optB86b-vdW on r2SCAN geometries predicts that Ni-site Hf in Al3Ni2 in P-3m1 (Δμi ≤ 0 and vacancy E_f ≥ 0 as the only bounds on the rich limits, no limits from other compounds) (remark: not checked against measurements; may not be converged with the cell's size) has a dissolution energy of Hf from bulk Hf (Ni-rich) of 3.87 eV and a dissolution energy of Hf from bulk Hf (Al-rich) of 2.32 eV.

rev-vdW-DF2 on r2SCAN+rVV10 geometries gives one N2 molecule in amorphous GeS2 network (deepest energy well in a single cell, centered 3.03 Å from the closest atom of the undisturbed matrix, with a closest contact of 3.17 Å between N and S) (remark: not checked against measurements; a learned potential made the glass) an energy of solution from the gas phase (negative if energetically favourable) of -0.06 eV.

RPBE on rescaled r2SCAN geometries predicts that I trapped at a vacancy of Al in PtAl2 in Fm-3m (I next to 4 Pt and 6 Al, including the vacancy's formation, I taken from I2 gas, removed Al referred to the pure element) (remark: not checked against measurements) has a heat of solution without zero-point correction of 3.10 eV and a solution energy E_sol with r²SCAN ZPE of 3.12 eV.

optB86b-vdW on r2SCAN geometries predicts that Rh on Co's site in CoSi2 in Fm-3m (remark: not checked against measurements) has a heat of solution of rhodium (references: bulk Rh and bulk Co) of 0.11 eV.

PBEsol on r2SCAN geometries predicts that Al-site Sb in AlTi2N in P6_3/mmc (remark: not checked against measurements) has a heat of solution of antimony (references: bulk Sb and bulk Al) of -0.11 eV.

r2SCAN+rVV10 on rescaled r2SCAN geometries gives argon trapped by the silicon vacancy in Ni2Si (dinickel silicide) in Pnma (10 Ni and 2 Si around Ar, counting the energy to form the vacancy, Ar dissolved from its own gas, removed Si placed in a pure Si reservoir) (remark: not checked against measurements) a heat of solution without zero-point correction of 8.24 eV and a solution energy E_sol with r²SCAN ZPE of 8.28 eV.

r²SCAN gives Hf-site K in HfN (hafnium mononitride) in Fm-3m (Δμi ≤ 0 and vacancy E_f ≥ 0 as the only bounds on the rich limits, no limits from other compounds) (remark: not checked against measurements) a dissolution energy of K from bulk K (Hf-rich) of 3.24 eV and a dissolution energy of K from bulk K (N-rich) of 2.35 eV.

RPBE on r2SCAN geometries predicts that Ir-site Mn in AlIr in Pm-3m (remark: not checked against measurements; may not be converged with the cell's size) has a heat of solution of manganese (references: bulk Mn and bulk Ir) of 0.67 eV.

PBEsol on rescaled r2SCAN geometries gives phosphorus trapped by the nitrogen vacancy in AlTiN2 in I4_1/amd (P in a N vacancy surrounded by 3 Al and 3 Ti, vacancy creation included, P supplied by PH3 decomposition to H2, removed N to pure N) (remark: not checked against measurements) a heat of solution without zero-point correction of 5.19 eV and a solution energy E_sol with r²SCAN ZPE of 5.05 eV.

r²SCAN gives an In interstitial defect in Pd2Si (palladium silicide) in P-62m (remark: not checked against measurements) a heat of solution of In from bulk indium of 0.41 eV.

RPBE on rescaled r2SCAN geometries predicts that the F–vacancy complex in Nb (niobium metal) in Im-3m (F coordination: 5 Nb, incl. E_f(vacancy), F source: HF, H2 released) (remark: not checked against measurements) has a heat of solution without zero-point correction of 2.23 eV and a solution energy E_sol with r²SCAN ZPE of 2.17 eV.

PBE0-D3(BJ) on r2SCAN+rVV10 geometries gives one Kr atom in amorphous Al3O3N network (deepest energy well in a single cell, centered 2.48 Å from the closest atom of the undisturbed matrix, with a closest contact of 2.75 Å between Kr and O) (remark: not checked against measurements; a learned potential made the glass) an energy of solution from the gas phase (negative if energetically favourable) of 1.47 eV.

r²SCAN predicts that interstitial Ru in amorphous As2Se3 (q = +3 e, Fermi level in mid-gap, arithmetic mean over the global-minimum sites of the cells) (remark: not checked against measurements; a learned potential made the glass; charge or spin leaves the guest in some cells; the guest binds to a flaw of the glass in some cells) has a heat of solution relative to bulk Ru of 1.84 eV and a dissolution energy with respect to a free Ru atom of -4.44 eV.

PBEsol on r2SCAN geometries predicts that interstitial Ni in amorphous Y2O3 (q = +1 e, Fermi level in mid-gap, arithmetic mean over the global-minimum sites of the cells) (remark: not checked against measurements; a learned potential made the glass; the glass settled further in some cells) has a heat of solution relative to bulk Ni of 1.15 eV and a dissolution energy with respect to a free Ni atom of -4.31 eV.

r²SCAN predicts that nitrogen trapped by the carbon vacancy in AlTa2C in P6_3/mmc (N adjacent to 6 Ta, relative to the defect-free crystal and gas-phase N2, pure C as reservoir for the removed C) (remark: not checked against measurements) has a heat of solution without zero-point correction of -0.38 eV and a zero-point-corrected energy of solution ΔE_sol of -0.36 eV.

r2SCAN+rVV10 on rescaled r2SCAN geometries predicts that an Ar interstitial defect in RhAl (rhodium aluminide) in Pm-3m (Ar dissolved from Ar gas into its most stable position, adjacent to 2 Al and 4 Rh) (remark: not checked against measurements; the small cell strains the interstitial, raising its energy) has a heat of solution without zero-point correction of 13.34 eV and a solution energy E_sol with r²SCAN ZPE of 13.39 eV.

RPBE on rescaled r2SCAN geometries predicts that boron trapped by the niobium vacancy in Nb4N3 in I4/mmm (the lowest of the inequivalent Nb sites, B next to 5 Nb, including the vacancy's formation, B taken from α-rhombohedral B, removed Nb referred to the pure element) (remark: not checked against measurements; a site further from the vacancy may bind it more) has a heat of solution without zero-point correction of 0.55 eV.

r²SCAN gives Al-site Sc in RuAl (ruthenium aluminide) in Pm-3m (remark: not checked against measurements) a heat of solution of scandium (references: bulk Sc and bulk Al) of 0.36 eV.

RPBE on r2SCAN geometries predicts that Au on Ti's site in TiSi in Pnma (rich limits set by the pure elements or spontaneous vacancies, ignoring other compounds) (remark: not checked against measurements) has a dissolution energy of Au from bulk Au (Ti-rich) of 3.13 eV and a dissolution energy of Au from bulk Au (Si-rich) of 1.65 eV.

PBEsol on rescaled r2SCAN geometries gives argon trapped by the silicon vacancy in Ti5Si3 (pentatitanium trisilicide) in P6_3/mcm (8 Ti neighboring Ar, counting the cost of forming the Si vacancy, chemical potentials from gas-phase Ar and elemental Si) (remark: not checked against measurements) a heat of solution without zero-point correction of 7.81 eV and a solution energy E_sol with r²SCAN ZPE of 7.84 eV.

r²SCAN gives interstitial Cr in TiN in Fm-3m (remark: not checked against measurements) a heat of solution of Cr from bulk chromium of 7.95 eV.

PBEsol on rescaled r2SCAN geometries gives chlorine trapped by the titanium vacancy in TiSi2 (titanium disilicide) in Cmcm (Cl coordination: 8 Si, incl. E_f(V_Ti) vs. elemental Ti, Cl source: HCl, H2 released) (remark: not checked against measurements) a heat of solution without zero-point correction of 6.41 eV and a solution energy E_sol with r²SCAN ZPE of 6.40 eV.

HSE06 on r2SCAN geometries gives a single Ir impurity atom in a borosilicate glass of composition four B to 15 Si (q = -1 e, Fermi level in mid-gap, arithmetic mean over the global-minimum sites of the cells) (remark: not checked against measurements; the glass is a bond-switching model) a dissolution energy with respect to a free Ir atom of -0.21 eV.

r2SCAN+rVV10 predicts that one Ar atom in amorphous WO3 (at one cell's lowest site, centred 3.15 Å from the nearest atom of the undisturbed glass, closest contact Ar to O 3.19 Å) (remark: not checked against measurements; a learned potential made the glass; its cells are open ones, with large voids) has an energy of solution from the gas phase (negative if energetically favourable) of -0.26 eV and a zero-point correction to the dissolution energy of 0.01 eV.

r2SCAN+rVV10 on r2SCAN geometries gives an extra Tl atom in porous organosilicate glass (SiCOH) with two methyl groups to three Si (charge +2, Fermi level at mid-gap, mean over cells' lowest sites) (remark: not checked against measurements; the glass is a bond-switching model) a heat of solution relative to bulk Tl of 4.50 eV and a dissolution energy with respect to a free Tl atom of 2.15 eV.

PBEsol on r2SCAN geometries gives interstitial Na in amorphous Ni60Nb40 (starting positions at the largest voids, after relaxation, mean over sites) (remark: not checked against measurements; a learned potential made the glass) a heat of solution relative to bulk Na of 2.75 eV and a solution energy at the saddle point of the lowest-barrier hop, relative to bulk Na of 4.87 eV.

RPBE on r2SCAN geometries gives Cu-site Os in CuAl2 (copper dialuminide) in I4/mcm (Δμi ≤ 0 and vacancy E_f ≥ 0 as the only bounds on the rich limits, no limits from other compounds) (remark: not checked against measurements) a dissolution energy of Os from bulk Os (Cu-rich) of -0.43 eV and a dissolution energy of Os from bulk Os (Al-rich) of -0.89 eV.

RPBE on r2SCAN geometries predicts that interstitial Cr in Zr in P63/mmc (remark: not checked against measurements) has a heat of solution of Cr from bulk chromium of 2.13 eV.

PBEsol on r2SCAN geometries predicts that Cu on Al's site in NbAl3 in I4/mmm (the lowest of the inequivalent sites, rich limits set by the pure elements or spontaneous vacancies, ignoring other compounds) (remark: not checked against measurements) has a dissolution energy of Cu from bulk Cu (Nb-rich) of -0.01 eV and a dissolution energy of Cu from bulk Cu (Al-rich) of 0.56 eV.

RPBE on r2SCAN geometries gives a Na interstitial defect in Mo2C (dimolybdenum carbide) in Pbcn (remark: not checked against measurements) a heat of solution of Na from bulk sodium of 6.75 eV.

PBE0-D3(BJ) on r2SCAN+rVV10 geometries gives one Ar atom in amorphous SnO2 network (deepest energy well in a single cell, centered 1.42 Å from the closest atom of the undisturbed matrix, with a closest contact of 2.47 Å between Ar and O) (remark: not checked against measurements; a learned potential made the glass; bonds of the glass change) an energy of solution from the gas phase (negative if energetically favourable) of 1.78 eV.

r²SCAN gives Co on Si's site in NiSi2 in Fm-3m (remark: not checked against measurements) a heat of solution of cobalt (references: bulk Co and bulk Si) of -0.29 eV.